Computed values

compound  symmetry  system  functional  volume [Å3/atom]
TiPt3Si3Ge  Pm  -2% uniaxial deformation along [010]  PBEsol  15.3